crystal & space group & functional & result & experimental value \\
\hline
PdK2S8O26 & P-1 & r2SCAN & n-type DOS effective mass 20 m_0; effective density of states at the conduction band edge at 300 K 2.3e+21 per cm³; energy distance from the lowest conduction band to the next 2.68 eV; hole DOS effective mass 26 m_0; valence band effective density of states Nv at 300 K 3.4e+21 per cm³; ΔE(VB1–VB2) 0.39 eV & - \\
Cs4CeO4 & C2/m & r2SCAN+rVV10 & n-type DOS effective mass 11 m_0; effective density of states at the conduction band edge at 300 K 8.6e+20 per cm³; energy distance from the lowest conduction band to the next 0.07 eV; mh 3.1 m_0; hole DOS effective mass 6.8 m_0; valence band effective density of states Nv at 300 K 4.4e+20 per cm³ & - \\
ordered NaBr0.25Cl0.75 & Pm-3m & r2SCAN & n-type DOS effective mass 0.39 m_0; effective density of states at the conduction band edge at 300 K 6e+18 per cm³; energy distance from the lowest conduction band to the next 2.20 eV; mh 2.9 m_0; hole DOS effective mass 6.9 m_0; valence band effective density of states Nv at 300 K 4.5e+20 per cm³ & - \\
MoCs4F7 & C2/m & r2SCAN+U & n-type DOS effective mass 5.0 m_0; effective density of states at the conduction band edge at 300 K 2.8e+20 per cm³; ΔE to next CB (same spin) 0.16 eV; hole DOS effective mass 24 m_0; valence band effective density of states Nv at 300 K 2.9e+21 per cm³; energy separation to the next valence band of the same spin 0.38 eV & - \\
Ra3As2O8 & R-3m & r2SCAN & n-type DOS effective mass 0.35 m_0; effective density of states at the conduction band edge at 300 K 5.2e+18 per cm³; energy distance from the lowest conduction band to the next 1.19 eV; mh 5.8 m_0; hole DOS effective mass 8.9 m_0; valence band effective density of states Nv at 300 K 6.6e+20 per cm³ & - \\
SrMnPtO6 & P312 & r2SCAN & n-type DOS effective mass 5.1 m_0; effective density of states at the conduction band edge at 300 K 2.9e+20 per cm³; ΔE to next CB (same spin) 0.00 eV; mh 11 m_0; hole DOS effective mass 12 m_0; valence band effective density of states Nv at 300 K 1e+21 per cm³ & - \\
Ga3Ca3N5 & P-1 & r2SCAN & n-type DOS effective mass 0.26 m_0; effective density of states at the conduction band edge at 300 K 3.3e+18 per cm³; energy distance from the lowest conduction band to the next 1.52 eV; mh 1.3 m_0; hole DOS effective mass 1.7 m_0; valence band effective density of states Nv at 300 K 5.6e+19 per cm³ & - \\
CrSi2 & Fddd & r2SCAN & n-type DOS effective mass 0.97 m_0; effective density of states at the conduction band edge at 300 K 2.4e+19 per cm³; energy distance from the lowest conduction band to the next 0.61 eV; mh 1.2 m_0; hole DOS effective mass 1.6 m_0; valence band effective density of states Nv at 300 K 5.3e+19 per cm³ & CrSi2 (C40, P6222): hole mass 3.2 m_e (density-of-states) \\
Cs2LaNdSe4 & P2/m & r2SCAN+rVV10 & n-type DOS effective mass 0.98 m_0; effective density of states at the conduction band edge at 300 K 2.4e+19 per cm³; energy distance from the lowest conduction band to the next 0.02 eV; mh 0.97 m_0; hole DOS effective mass 1.7 m_0; valence band effective density of states Nv at 300 K 5.8e+19 per cm³ & - \\
ordered Cs2Rb0.5K0.5As & P-6m2 & r2SCAN+rVV10 & n-type DOS effective mass 0.20 m_0; effective density of states at the conduction band edge at 300 K 2.3e+18 per cm³; energy distance from the lowest conduction band to the next 1.54 eV; mh 2.5 m_0; hole DOS effective mass 4.3 m_0; valence band effective density of states Nv at 300 K 2.2e+20 per cm³ & - \\
Cr5O10P2 & P-1 & r2SCAN+U & n-type DOS effective mass 9.7 m_0; effective density of states at the conduction band edge at 300 K 7.6e+20 per cm³; ΔE to next CB (same spin) 0.23 eV; mh 30 m_0; hole DOS effective mass 18 m_0; valence band effective density of states Nv at 300 K 1.8e+21 per cm³ & - \\
KPuF6 & P-31c & r2SCAN & n-type DOS effective mass 36 m_0; effective density of states at the conduction band edge at 300 K 5.3e+21 per cm³; ΔE to next CB (same spin) 0.00 eV; energy separation to the opposite-spin conduction band minimum 0.33 eV; hole DOS effective mass 43 m_0; valence band effective density of states Nv at 300 K 7e+21 per cm³ & - \\
CaCu3Pt4O12 & Im-3 & r2SCAN & n-type DOS effective mass 2.4 m_0; effective density of states at the conduction band edge at 300 K 9.5e+19 per cm³; ΔE to next CB (same spin) 0.00 eV; mh 2.8 m_0; hole DOS effective mass 10 m_0; valence band effective density of states Nv at 300 K 8e+20 per cm³ & - \\
Cs2KNaSe2 & Ibam & r2SCAN+rVV10 & n-type DOS effective mass 0.28 m_0; effective density of states at the conduction band edge at 300 K 3.7e+18 per cm³; energy distance from the lowest conduction band to the next 0.31 eV; mh 3.1 m_0; hole DOS effective mass 5.9 m_0; valence band effective density of states Nv at 300 K 3.6e+20 per cm³ & - \\
Y2ErCs3S6 & C2/m & r2SCAN+rVV10 & n-type DOS effective mass 1.2 m_0; effective density of states at the conduction band edge at 300 K 3.2e+19 per cm³; energy distance from the lowest conduction band to the next 0.58 eV; mh 1.0 m_0; hole DOS effective mass 1.9 m_0; valence band effective density of states Nv at 300 K 6.8e+19 per cm³ & - \\
SnZnSrSe4 & Ama2 & r2SCAN+rVV10 & n-type DOS effective mass 1.2 m_0; effective density of states at the conduction band edge at 300 K 3.3e+19 per cm³; energy distance from the lowest conduction band to the next 0.30 eV; mh 1.1 m_0; hole DOS effective mass 2.1 m_0; valence band effective density of states Nv at 300 K 7.6e+19 per cm³ & - \\
Bi2Rb3SbTe6 & C2/m & r2SCAN+rVV10 & n-type DOS effective mass 0.26 m_0; effective density of states at the conduction band edge at 300 K 3.3e+18 per cm³; energy distance from the lowest conduction band to the next 0.77 eV; mh 1.6 m_0; hole DOS effective mass 8.2 m_0; valence band effective density of states Nv at 300 K 5.9e+20 per cm³ & - \\
TaCr2BiO8 & Cmmm & r2SCAN+U & n-type DOS effective mass 0.63 m_0; effective density of states at the conduction band edge at 300 K 1.3e+19 per cm³; ΔE to next CB (same spin) 1.05 eV; mh 3.4 m_0; hole DOS effective mass 5.7 m_0; valence band effective density of states Nv at 300 K 3.4e+20 per cm³ & - \\
hexagonal BaCl2 & - & r2SCAN+rVV10 & n-type DOS effective mass 0.61 m_0; effective density of states at the conduction band edge at 300 K 1.2e+19 per cm³; energy distance from the lowest conduction band to the next 1.02 eV; mh 2.6 m_0; hole DOS effective mass 8.8 m_0; valence band effective density of states Nv at 300 K 6.6e+20 per cm³ & - \\
NiK2Cl3F & Immm & r2SCAN+U & n-type DOS effective mass 10 m_0; effective density of states at the conduction band edge at 300 K 8.3e+20 per cm³; ΔE to next CB (same spin) 0.41 eV; mh 2.4 m_0; hole DOS effective mass 3.0 m_0; valence band effective density of states Nv at 300 K 1.3e+20 per cm³ & - \\
Fr3Ca2I2Br5 & I4/mmm & r2SCAN+rVV10 & n-type DOS effective mass 0.31 m_0; effective density of states at the conduction band edge at 300 K 4.4e+18 per cm³; energy distance from the lowest conduction band to the next 0.12 eV; mh 3.2 m_0; hole DOS effective mass 7.5 m_0; valence band effective density of states Nv at 300 K 5.2e+20 per cm³ & - \\
RhSbP & P2_1/c & r2SCAN & n-type DOS effective mass 2.0 m_0; effective density of states at the conduction band edge at 300 K 7.2e+19 per cm³; energy distance from the lowest conduction band to the next 0.00 eV; mh 0.33 m_0; hole DOS effective mass 0.98 m_0; valence band effective density of states Nv at 300 K 2.4e+19 per cm³ & - \\
Ca4As2Te & Fd-3m & r2SCAN+rVV10 & n-type DOS effective mass 0.51 m_0; effective density of states at the conduction band edge at 300 K 9.2e+18 per cm³; energy distance from the lowest conduction band to the next 0.83 eV; mh 2.3 m_0; hole DOS effective mass 8.5 m_0; valence band effective density of states Nv at 300 K 6.2e+20 per cm³ & - \\
Dy2Si2O7 & P-1 & r2SCAN & n-type DOS effective mass 0.55 m_0; effective density of states at the conduction band edge at 300 K 1e+19 per cm³; energy distance from the lowest conduction band to the next 0.39 eV; mh 16 m_0; hole DOS effective mass 8.5 m_0; valence band effective density of states Nv at 300 K 6.2e+20 per cm³ & - \\